[r²SCAN] Hf6Fe5Co (space group Immm), (001) surface, 6.6 Å film (remark: doubtful): surface energy = 2.24 J/m2
[r²SCAN] monoclinic Cs2MoO2S2(001) surface (space group C2/c, monoclinic), t_film = 13.1 Å: surface energy = 0.14 J/m2
[GGA-PBEsol] cubic SrLaAgIn(110) surface (space group F-43m, cubic), t_film = 8.2 Å: surface energy = 0.70 J/m2
[r²SCAN] YNiAl2 (space group Cmmm), (100) surface, 4.2 Å film: surface energy = 1.56 J/m2
[GGA-PBEsol] trigonal Cs2Sb2Al2O7(10-10) surface (space group P-3m1, trigonal), t_film = 9.9 Å: surface energy = 1.03 J/m2
[N12] YNi2CuGa4 (space group R-3m), (10-10) surface, 3.5 Å film (remark: doubtful: it includes the strain energy of another functional's geometry): surface energy = 1.60 J/m2
[r2SCAN+D3(BJ)-ATM] orthorhombic ZrO2(110) surface (space group Pca21, orthorhombic), t_film = 3.6 Å: surface energy = 1.36 J/m2; vs measured: ZrO2 (amorphous): mean surface energy 0.7 J/m² (surface enthalpy, derived from experimental data)
[r2SCAN+D3(BJ)] cubic MgRh2Si(110) surface (space group Fm-3m, cubic), t_film = 4.2 Å: surface energy = 1.86 J/m2